First-principles data

crystal; symmetry; system; theory; result
YScCTe; #187; lattice parameters set to YScCSe values; LDA; N(E) within ~0.2 eV of E_F 0.213 states/eV per atom
Ag2PbSeTe2; Cmc21; -; PET-MAD-S 1.6 (machine-learned potential); E_f -0.13 eV atom⁻¹